Simulation summary

Formula & System & Method & Remark & Thermochemical threshold E$_{th}$(0 K) [eV] \\
\hline
gas-phase dissociative ionization e⁻ + InCl(NEt2) → In(NEt2)⁺ + Cl + 2 e⁻ & - & CCSD(T)//ωB97X-D3(BJ) & not checked against measurements & 9.17 \\
gas-phase dissociative ionization e⁻ + SiCpF3 → SiCpF2⁺ (rearranged) + F + 2 e⁻ & - & CCSD(T)//ωB97X-D3(BJ) & not checked against measurements & 13.73 \\
loss of F⁻ from Ta(SiH$_{3}$)F$_{4}$ on gas-phase electron attachment to leave neutral Ta(SiH$_{3}$)F$_{3}$ & - & CCSD(T)//ωB97X-D3(BJ) & not checked against measurements & 2.67 \\
the gas-phase dissociative electron attachment e⁻ + TiF3(NMe2) → TiF3 + NMe2⁻ & - & CCSD(T)//ωB97X-D3(BJ) & not checked against measurements; some of this molecule's thresholds have a large triples correction & 2.87 \\
gas-phase dissociative ionization e⁻ + ScCl2(OSiMe3) → ScCl2 + OSiMe3⁺ (rearranged) + 2 e⁻ & - & r²SCAN-D4//ωB97X-D3(BJ) & not checked against measurements & 11.89 \\
gas-phase ion-pair formation e⁻ + AlCl2(iPr-amd) → AlCl(iPr-amd)⁺ + Cl⁻ + e⁻ & iPr-amd: N,N'-diisopropylacetamidinato & r²SCAN-D4//ωB97X-D3(BJ) & not checked against measurements & 7.22 \\
gas-phase dissociative ionization e⁻ + SnH3(OSiMe3) → SnH3⁺ + OSiMe3 + 2 e⁻ & - & CCSD(T)//ωB97X-D3(BJ) & not checked against measurements & 11.80 \\
gas-phase dissociative electron attachment e⁻ + V(NtBu)Br3 → VBr3⁻ + NtBu & - & r²SCAN-D4//ωB97X-D3(BJ) & not checked against measurements; the double hybrid and the other functionals disagree & 1.40 \\